First-principles data

When a top Pd atom (originally bonded to 4 Cl) carrying 1 H (the surface has 1 Cl fewer) on α-PdCl$_2$(110) (1.55 nm² cell) is calculated with r2SCAN+rVV10, the Bader charge of the Pd atom is 0.60 e, the outward displacement of the Pd atom is -0.05 Å, the length of the Pd atom's shortest bond to the surface is 2.24 Å and the number of the Pd atom's remaining bonds to the surface is 3.